First-principles data

Ag3AsS4 in Pmn21, P on S's site by the study of a defect (r2SCAN, against HSE06's band edges) => mid-gap defect formation energy in the most favourable chemical-potential limit 2.14 eV